Calculated properties

GGA-PBEsol run on orthorhombic PdHfSi (Pnma), niobium substituting for hafnium (NbHf), 1 of 8 replaced finished: substitution energy = 0.82 eV
r²SCAN run on portlandite CaH2O2 finished: lattice constant a = 3.584 Å, lattice constant c = 4.837 Å [experiment: a = 3.584, c = 4.896 Å (CdI2 type)]
optPBE-vdW run on MgPb4Se5 (C2/m), (110) surface, 12.0 Å film finished: ionization potential = 4.90 eV
HSE06 run on monoclinic Bi2Se3O10 (C2/c), indium substituting for selenium (InSe) (4-fold site), 1 of 6 replaced finished: theoretical widest gap near the Fermi level = 3.754 eV, theoretical gap between filled and empty levels = 0.000 eV